Ag2Ni3Mg (#164) was studied in r2SCAN, where its minimum optical phonon frequency ω_min at the Γ point (imaginary modes negative) equals 94.86 1/cm. CoCa3O6 (#12) was studied in PBEsol, where its minimum optical phonon frequency ω_min at the Γ point (imaginary modes negative) equals 11.11 1/cm. Within r2SCAN+D3(BJ), PtTiTe3S (P3m1) is found to have a minimum optical phonon frequency ω_min at the Γ point (imaginary modes negative) of 30.09 1/cm. TiSSe (#31) (in the SnSSe lattice) was studied in rVV10, where its minimum optical phonon frequency ω_min at the Γ point (imaginary modes negative) equals -53.89 1/cm. BiSb3S6 (#8) was studied in PET-OMAD-S+D3(BJ) (machine-learned potential), where its minimum optical phonon frequency ω_min at the Γ point (imaginary modes negative) equals 51.78 1/cm. NiSi2 (Fm-3m) (+2.25% shear strain between [110] and [001]) was studied in HSE06, where its minimum optical phonon frequency ω_min at the Γ point (imaginary modes negative) equals 301.8 1/cm. Within SG4, ordered Rb0.5Na0.5SbS2 (#5) is found to have a minimum optical phonon frequency ω_min at the Γ point (imaginary modes negative) of 38.98 1/cm. Within r2SCAN, NbW4Ta2 (#166) is found to have a minimum optical phonon frequency ω_min at the Γ point (imaginary modes negative) of 129.8 1/cm.